Calculated properties

Q: What does optB88-vdW give for ZnNiO2 [Pmmm]?
A: The largest spin moment on one atom is 1.298 μB.

Q: What does HSE06 give for Nb2Ti2CN3 [Pm] (lattice fixed to that of Nb2W2CN3)?
A: The density of states within about 0.2 eV of the Fermi level is 0.204 states/eV per atom, the spin polarisation near the Fermi level is 19.22 % and the largest spin moment on one atom is 0.595 μB.

Q: What does mBEEF give for CsK2Br3 [Immm]?
A: The volume is 41.3 Å³/atom.

Task: estimate the PET-MAD-S 1.6 (machine-learned potential) result for ordered In0.75Ga0.25Sb [P-43m].
Answer: lowest optical phonon at the zone centre (negative if imaginary) 43.95 cm⁻¹, mean lattice thermal conductivity at 300 K 12.11 W/(m K) and mean lattice thermal conductivity at 300 K with a single isotope of each element 12.18 W/(m K)

Task: estimate the HSE06+BSE result for monoclinic wolframite ScNbO4 (biaxially strained by +3% in the (001) plane, cell otherwise fixed).
Answer: binding energy of the lowest direct exciton 0.603 eV, energy of the lowest bright exciton 4.508 eV and refractive index at 589 nm with excitons 2.349

Task: estimate the SCAN result for Nb3Mo3Al2 [R32].
Answer: volume 16.2 Å³/atom

Task: estimate the LDA result for XeBr2 [I4/mmm] (remark: doubtful).
Answer: hole mass (harmonic mean over directions) 2.129 m_e

Q: What does WC give for BeZnTe2 [I-42d]?
A: The hole mass (harmonic mean over directions) is 0.249 m_e.

Q: What does HSE06 give for ordered In0.4Al0.6As [I-4m2] (1 GPa)?
A: The calculated smallest direct gap is 1.785 eV.

Task: estimate the PBEsol result for MgS [P63mc] (initial space group P63mc).
Answer: transverse speed of sound in a polycrystal 2.953 km/s and elastic Debye temperature 350.4 K

Q: What does r2SCAN give for Pb5SSe4 [I4/mmm]?
A: The hole mass (harmonic mean over directions) is 0.139 m_e.

Task: estimate the PBEsol result for RbBe4As3 [P4/mmm].
Answer: calculated smallest direct gap 0.746 eV

Task: estimate the AFQMC result for SrMgS4 [I222].
Answer: cohesive energy 3.850 eV/atom

Task: estimate the PET-MAD-S 1.6+D3(BJ) (machine-learned potential) result for KGeP [P3m1] (remark: without LO-TO splitting).
Answer: highest zone-center phonon 346 cm-1

Q: What does PBEsol give for Ti2CN [Pmmn]?
A: The formation energy is -1.46 eV/atom.

Task: estimate the PET-OMat-S (machine-learned potential) result for NbAg4 [I4/m].
Answer: formation energy 0.28 eV/atom